Relaxed structures from a DFT study of the reaction Et* → CH2=CH2* + H* (ligand's decomposition on a metal; following C2H6 → Et* + H) on bare Ta(110)

They can include metastable forms and reference structures, such as a clean host or a free molecule. Learned potentials proposed many of the starting structures, and made any amorphous part.

A slab (C2H5Ta64), relaxed in r2SCAN+rVV10 with the first 32 atoms held:
71
Lattice="11.4097 0 0 -3.8032 10.7572 0 0 0 22.5" pbc="T T F"
Ta 0.951 1.345 6
Ta 3.803 1.345 6
Ta 6.656 1.345 6
Ta 9.508 1.345 6
Ta 0 4.034 6
Ta 2.852 4.034 6
Ta 5.705 4.034 6
Ta 8.557 4.034 6
Ta -0.951 6.723 6
Ta 1.902 6.723 6
Ta 4.754 6.723 6
Ta 7.606 6.723 6
Ta -1.902 9.412 6
Ta 0.951 9.412 6
Ta 3.803 9.412 6
Ta 6.656 9.412 6
Ta 0 0 8.329
Ta 2.852 0 8.329
Ta 5.705 0 8.329
Ta 8.557 0 8.329
Ta -0.951 2.689 8.329
Ta 1.902 2.689 8.329
Ta 4.754 2.689 8.329
Ta 7.606 2.689 8.329
Ta -1.902 5.379 8.329
Ta 0.951 5.379 8.329
Ta 3.803 5.379 8.329
Ta 6.656 5.379 8.329
Ta -2.852 8.068 8.329
Ta 0 8.068 8.329
Ta 2.852 8.068 8.329
Ta 5.705 8.068 8.329
Ta 0.946 1.348 10.649
Ta 6.663 1.349 10.63
Ta 9.503 1.345 10.637
Ta -0.003 4.038 10.636
Ta 2.859 4.031 10.648
Ta 5.707 4.032 10.649
Ta 8.558 4.034 10.647
Ta -0.952 6.715 10.63
Ta 6.661 9.406 10.648
Ta 3.811 1.339 10.653
Ta 1.904 6.718 10.653
Ta 4.761 6.718 10.66
Ta 7.609 6.721 10.651
Ta -1.893 9.407 10.653
Ta 0.959 9.406 10.684
Ta 3.808 9.413 10.653
Ta 2.787 0.048 12.872
Ta 5.736 0.001 12.934
Ta 11.384 0 12.889
Ta 1.891 2.713 12.889
Ta 4.753 2.671 12.893
Ta 7.598 2.67 12.889
Ta 10.45 2.693 12.875
Ta 3.85 5.346 12.891
Ta 6.697 5.347 12.896
Ta -1.885 5.393 12.89
Ta 0.964 5.374 12.869
Ta 0.008 8.035 12.935
Ta 5.752 8.034 12.892
Ta -2.836 8.074 12.891
Ta 4.761 10.745 12.871
Ta 2.863 8.062 13
C 1.498 9.024 14.629
H 0.46 8.7 14.94
H 1.453 10.111 14.94
H 3.336 7.736 15.018
C 2.499 8.318 15.545
H 2.024 7.553 16.158
H 3.053 9.022 16.166

A slab (C2H5Ta64), relaxed in r2SCAN+rVV10 with the first 32 atoms held:
71
Lattice="11.4097 0 0 -3.8032 10.7572 0 0 0 22.5" pbc="T T F"
Ta 0.951 1.345 6
Ta 3.803 1.345 6
Ta 6.656 1.345 6
Ta 9.508 1.345 6
Ta 0 4.034 6
Ta 2.852 4.034 6
Ta 5.705 4.034 6
Ta 8.557 4.034 6
Ta -0.951 6.723 6
Ta 1.902 6.723 6
Ta 4.754 6.723 6
Ta 7.606 6.723 6
Ta -1.902 9.412 6
Ta 0.951 9.412 6
Ta 3.803 9.412 6
Ta 6.656 9.412 6
Ta 0 0 8.329
Ta 2.852 0 8.329
Ta 5.705 0 8.329
Ta 8.557 0 8.329
Ta -0.951 2.689 8.329
Ta 1.902 2.689 8.329
Ta 4.754 2.689 8.329
Ta 7.606 2.689 8.329
Ta -1.902 5.379 8.329
Ta 0.951 5.379 8.329
Ta 3.803 5.379 8.329
Ta 6.656 5.379 8.329
Ta -2.852 8.068 8.329
Ta 0 8.068 8.329
Ta 2.852 8.068 8.329
Ta 5.705 8.068 8.329
Ta 0.951 1.346 10.645
Ta 6.651 1.348 10.646
Ta 0.005 4.036 10.641
Ta 2.851 4.037 10.645
Ta 5.708 4.032 10.648
Ta 8.568 4.029 10.64
Ta -0.944 6.722 10.641
Ta 1.905 6.72 10.634
Ta 4.751 6.724 10.646
Ta 3.8 1.348 10.655
Ta 9.501 1.342 10.666
Ta 7.609 6.724 10.653
Ta -1.905 9.416 10.651
Ta 0.948 9.415 10.652
Ta 3.799 9.416 10.669
Ta 6.648 9.42 10.658
Ta 0.004 -0.001 12.886
Ta 2.827 0.013 12.906
Ta 5.647 0.059 12.915
Ta -0.95 2.683 12.872
Ta 1.883 2.707 12.889
Ta 4.731 2.715 12.902
Ta 7.604 2.689 12.863
Ta 6.672 5.348 12.894
Ta -1.885 5.371 12.882
Ta 0.974 5.398 12.882
Ta 3.805 5.393 12.89
Ta 5.772 8.015 12.861
Ta -2.81 8.06 12.897
Ta -0.016 8.077 12.877
Ta 2.891 8.078 12.922
Ta 4.705 10.729 13.047
C 3.2 9.802 14.653
H 3.003 8.731 14.953
H 2.271 10.326 15.001
H 5.274 10.728 15.024
C 4.35 10.277 15.54
H 4.792 9.457 16.107
H 7.847 0.321 16.212

A slab (C2H5Ta64), relaxed in r2SCAN+rVV10 with the first 32 atoms held:
71
Lattice="11.4097 0 0 -3.8032 10.7572 0 0 0 22.5" pbc="T T F"
Ta 0.951 1.345 6
Ta 3.803 1.345 6
Ta 6.656 1.345 6
Ta 9.508 1.345 6
Ta 0 4.034 6
Ta 2.852 4.034 6
Ta 5.705 4.034 6
Ta 8.557 4.034 6
Ta -0.951 6.723 6
Ta 1.902 6.723 6
Ta 4.754 6.723 6
Ta 7.606 6.723 6
Ta -1.902 9.412 6
Ta 0.951 9.412 6
Ta 3.803 9.412 6
Ta 6.656 9.412 6
Ta 0 0 8.329
Ta 2.852 0 8.329
Ta 5.705 0 8.329
Ta 8.557 0 8.329
Ta -0.951 2.689 8.329
Ta 1.902 2.689 8.329
Ta 4.754 2.689 8.329
Ta 7.606 2.689 8.329
Ta -1.902 5.379 8.329
Ta 0.951 5.379 8.329
Ta 3.803 5.379 8.329
Ta 6.656 5.379 8.329
Ta -2.852 8.068 8.329
Ta 0 8.068 8.329
Ta 2.852 8.068 8.329
Ta 5.705 8.068 8.329
Ta 0.945 1.349 10.649
Ta 6.664 1.349 10.629
Ta 9.503 1.345 10.637
Ta -0.003 4.038 10.637
Ta 2.859 4.032 10.648
Ta 8.558 4.034 10.648
Ta -0.952 6.714 10.629
Ta 6.661 9.406 10.648
Ta 3.81 1.339 10.652
Ta 5.706 4.032 10.65
Ta 1.904 6.72 10.652
Ta 4.762 6.718 10.659
Ta 7.609 6.723 10.651
Ta -1.894 9.409 10.652
Ta 0.958 9.407 10.684
Ta 3.808 9.412 10.653
Ta 2.786 0.048 12.873
Ta 5.739 0.003 12.932
Ta 11.383 0.002 12.889
Ta 1.89 2.713 12.888
Ta 4.75 2.669 12.893
Ta 7.6 2.672 12.888
Ta 10.449 2.695 12.875
Ta 3.853 5.346 12.892
Ta 6.695 5.349 12.894
Ta -1.886 5.392 12.889
Ta 0.967 5.378 12.868
Ta 0.007 8.033 12.933
Ta 5.755 8.032 12.892
Ta -2.834 8.079 12.893
Ta 4.76 10.744 12.869
Ta 2.863 8.062 12.998
C 1.494 9.028 14.623
H 0.454 8.706 14.932
H 1.448 10.116 14.932
H 3.324 7.734 15.022
C 2.491 8.325 15.546
H 2.012 7.567 16.165
H 3.048 9.031 16.161

A slab (C2H5Ta64), relaxed in r2SCAN+rVV10 with the first 32 atoms held:
71
Lattice="11.4097 0 0 -3.8032 10.7572 0 0 0 22.5" pbc="T T F"
Ta 0.951 1.345 6
Ta 3.803 1.345 6
Ta 6.656 1.345 6
Ta 9.508 1.345 6
Ta 0 4.034 6
Ta 2.852 4.034 6
Ta 5.705 4.034 6
Ta 8.557 4.034 6
Ta -0.951 6.723 6
Ta 1.902 6.723 6
Ta 4.754 6.723 6
Ta 7.606 6.723 6
Ta -1.902 9.412 6
Ta 0.951 9.412 6
Ta 3.803 9.412 6
Ta 6.656 9.412 6
Ta 0 0 8.329
Ta 2.852 0 8.329
Ta 5.705 0 8.329
Ta 8.557 0 8.329
Ta -0.951 2.689 8.329
Ta 1.902 2.689 8.329
Ta 4.754 2.689 8.329
Ta 7.606 2.689 8.329
Ta -1.902 5.379 8.329
Ta 0.951 5.379 8.329
Ta 3.803 5.379 8.329
Ta 6.656 5.379 8.329
Ta -2.852 8.068 8.329
Ta 0 8.068 8.329
Ta 2.852 8.068 8.329
Ta 5.705 8.068 8.329
Ta 0.942 1.348 10.643
Ta 9.502 1.338 10.639
Ta 6.653 1.35 10.641
Ta -0.01 4.04 10.634
Ta 2.845 4.034 10.643
Ta 8.551 4.028 10.647
Ta -0.95 6.717 10.637
Ta 7.612 6.719 10.642
Ta -1.892 9.403 10.646
Ta 6.667 9.409 10.638
Ta 3.805 1.345 10.656
Ta 5.705 4.034 10.652
Ta 1.905 6.719 10.667
Ta 4.765 6.72 10.66
Ta 0.957 9.419 10.671
Ta 3.822 9.416 10.658
Ta 2.783 0.042 12.869
Ta 7.559 2.65 12.921
Ta 1.854 2.71 12.895
Ta 4.706 2.715 12.884
Ta 10.449 2.692 12.872
Ta 6.695 5.346 12.892
Ta 0.944 5.377 12.856
Ta 3.817 5.368 12.89
Ta 9.502 5.388 12.88
Ta 5.775 8.047 12.898
Ta -2.818 8.058 12.884
Ta 0.031 8.101 12.935
Ta 4.793 10.721 12.864
Ta 7.603 10.752 12.9
Ta 5.695 0.024 12.974
Ta 2.94 8.039 13.091
H 7.217 0.901 13.981
C 1.504 9.024 14.631
H 0.49 8.647 14.964
H 1.501 10.098 14.987
C 2.6 8.232 15.264
H 2.29 7.345 15.81
H 3.36 8.808 15.787

A slab (C2H5Ta64), relaxed in r2SCAN+rVV10 with the first 32 atoms held:
71
Lattice="11.4097 0 0 -3.8032 10.7572 0 0 0 22.5" pbc="T T F"
Ta 0.951 1.345 6
Ta 3.803 1.345 6
Ta 6.656 1.345 6
Ta 9.508 1.345 6
Ta 0 4.034 6
Ta 2.852 4.034 6
Ta 5.705 4.034 6
Ta 8.557 4.034 6
Ta -0.951 6.723 6
Ta 1.902 6.723 6
Ta 4.754 6.723 6
Ta 7.606 6.723 6
Ta -1.902 9.412 6
Ta 0.951 9.412 6
Ta 3.803 9.412 6
Ta 6.656 9.412 6
Ta 0 0 8.329
Ta 2.852 0 8.329
Ta 5.705 0 8.329
Ta 8.557 0 8.329
Ta -0.951 2.689 8.329
Ta 1.902 2.689 8.329
Ta 4.754 2.689 8.329
Ta 7.606 2.689 8.329
Ta -1.902 5.379 8.329
Ta 0.951 5.379 8.329
Ta 3.803 5.379 8.329
Ta 6.656 5.379 8.329
Ta -2.852 8.068 8.329
Ta 0 8.068 8.329
Ta 2.852 8.068 8.329
Ta 5.705 8.068 8.329
Ta 6.664 1.349 10.623
Ta 9.499 1.336 10.636
Ta 0.939 1.353 10.65
Ta 0.005 4.045 10.636
Ta 2.852 4.032 10.635
Ta -0.953 6.714 10.623
Ta 6.658 9.414 10.636
Ta 3.806 1.344 10.65
Ta 5.704 4.03 10.652
Ta 8.567 4.028 10.65
Ta 1.904 6.725 10.673
Ta 4.767 6.714 10.665
Ta 7.61 6.725 10.652
Ta -1.901 9.411 10.651
Ta 0.947 9.414 10.67
Ta 3.802 9.41 10.673
Ta 5.691 0.018 12.92
Ta 2.76 0.068 12.878
Ta 7.6 2.641 12.893
Ta 1.896 2.724 12.89
Ta 4.749 2.679 12.893
Ta 10.454 2.691 12.868
Ta 3.857 5.347 12.906
Ta 6.75 5.31 12.878
Ta -1.856 5.402 12.895
Ta 0.969 5.392 12.862
Ta 5.753 8.027 12.907
Ta -2.845 8.076 12.892
Ta -0.023 8.071 12.922
Ta 4.748 10.735 12.862
Ta 7.572 10.75 12.89
Ta 2.873 8.053 13.175
H 4.344 7.013 13.959
C 1.378 9.109 14.599
H 0.336 8.759 14.897
H 1.353 10.209 14.893
C 2.433 8.371 15.322
H 2.125 7.477 15.858
H 3.168 8.966 15.856

A slab (C2H5Ta64), relaxed in r2SCAN+rVV10 with the first 32 atoms held:
71
Lattice="11.4097 0 0 -3.8032 10.7572 0 0 0 22.5" pbc="T T F"
Ta 0.951 1.345 6
Ta 3.803 1.345 6
Ta 6.656 1.345 6
Ta 9.508 1.345 6
Ta 0 4.034 6
Ta 2.852 4.034 6
Ta 5.705 4.034 6
Ta 8.557 4.034 6
Ta -0.951 6.723 6
Ta 1.902 6.723 6
Ta 4.754 6.723 6
Ta 7.606 6.723 6
Ta -1.902 9.412 6
Ta 0.951 9.412 6
Ta 3.803 9.412 6
Ta 6.656 9.412 6
Ta 0 0 8.329
Ta 2.852 0 8.329
Ta 5.705 0 8.329
Ta 8.557 0 8.329
Ta -0.951 2.689 8.329
Ta 1.902 2.689 8.329
Ta 4.754 2.689 8.329
Ta 7.606 2.689 8.329
Ta -1.902 5.379 8.329
Ta 0.951 5.379 8.329
Ta 3.803 5.379 8.329
Ta 6.656 5.379 8.329
Ta -2.852 8.068 8.329
Ta 0 8.068 8.329
Ta 2.852 8.068 8.329
Ta 5.705 8.068 8.329
Ta 6.663 1.349 10.64
Ta 9.497 1.347 10.631
Ta 0.941 1.354 10.641
Ta -0.008 4.038 10.634
Ta 2.849 4.037 10.642
Ta 5.705 4.033 10.647
Ta 8.559 4.031 10.641
Ta -0.954 6.711 10.626
Ta 7.618 6.72 10.646
Ta 6.665 9.418 10.634
Ta 3.808 1.35 10.655
Ta 1.903 6.718 10.681
Ta 4.767 6.713 10.662
Ta -1.895 9.41 10.651
Ta 0.957 9.412 10.676
Ta 3.812 9.415 10.676
Ta 5.684 0.008 12.939
Ta 11.394 0.007 12.881
Ta 2.773 0.053 12.877
Ta 1.879 2.717 12.888
Ta 4.747 2.702 12.894
Ta 7.591 2.676 12.892
Ta 10.435 2.689 12.873
Ta 6.695 5.34 12.897
Ta -1.892 5.39 12.888
Ta 0.937 5.377 12.863
Ta 3.82 5.355 12.887
Ta -2.803 8.068 12.896
Ta 0.005 8.078 12.918
Ta 5.795 8.056 12.87
Ta 4.748 10.746 12.909
Ta 2.945 8.071 13.108
H 4.508 9.07 13.976
C 1.441 9.044 14.617
H 0.37 8.755 14.879
H 1.516 10.092 15.022
C 2.385 8.09 15.267
H 1.92 7.236 15.745
H 3.177 8.526 15.872

A slab (C2H5Ta64), relaxed in r2SCAN+rVV10 with the first 32 atoms held:
71
Lattice="11.4097 0 0 -3.8032 10.7572 0 0 0 22.5" pbc="T T F"
Ta 0.951 1.345 6
Ta 3.803 1.345 6
Ta 6.656 1.345 6
Ta 9.508 1.345 6
Ta 0 4.034 6
Ta 2.852 4.034 6
Ta 5.705 4.034 6
Ta 8.557 4.034 6
Ta -0.951 6.723 6
Ta 1.902 6.723 6
Ta 4.754 6.723 6
Ta 7.606 6.723 6
Ta -1.902 9.412 6
Ta 0.951 9.412 6
Ta 3.803 9.412 6
Ta 6.656 9.412 6
Ta 0 0 8.329
Ta 2.852 0 8.329
Ta 5.705 0 8.329
Ta 8.557 0 8.329
Ta -0.951 2.689 8.329
Ta 1.902 2.689 8.329
Ta 4.754 2.689 8.329
Ta 7.606 2.689 8.329
Ta -1.902 5.379 8.329
Ta 0.951 5.379 8.329
Ta 3.803 5.379 8.329
Ta 6.656 5.379 8.329
Ta -2.852 8.068 8.329
Ta 0 8.068 8.329
Ta 2.852 8.068 8.329
Ta 5.705 8.068 8.329
Ta 6.655 1.341 10.641
Ta 9.507 1.343 10.642
Ta 0.944 1.354 10.646
Ta 3.795 1.355 10.64
Ta -0.002 4.04 10.646
Ta 2.849 4.043 10.648
Ta 5.708 4.029 10.648
Ta 8.561 4.03 10.645
Ta -0.949 6.723 10.633
Ta 1.9 6.727 10.641
Ta 4.759 6.714 10.643
Ta 7.615 6.715 10.641
Ta -1.901 9.418 10.656
Ta 0.95 9.416 10.681
Ta 3.794 9.412 10.671
Ta 6.658 9.409 10.651
Ta 11.387 0.036 12.883
Ta 2.824 0.061 12.91
Ta 1.85 2.73 12.897
Ta 4.702 2.712 12.879
Ta 7.583 2.654 12.874
Ta 10.424 2.698 12.88
Ta 6.703 5.347 12.889
Ta -1.872 5.391 12.882
Ta 0.986 5.404 12.877
Ta 3.845 5.355 12.894
Ta 5.734 8.016 12.873
Ta -0.04 8.066 12.937
Ta 8.543 8.074 12.873
Ta 4.776 10.718 12.916
Ta 5.698 0.035 12.951
Ta 2.849 8.051 12.951
H 4.393 8.981 13.961
C 0.226 9.598 14.625
C 1.737 9.362 14.666
H -0.281 8.627 14.942
H 2.258 10.315 15.001
H 2.081 8.625 15.401
H -0.161 10.302 15.371
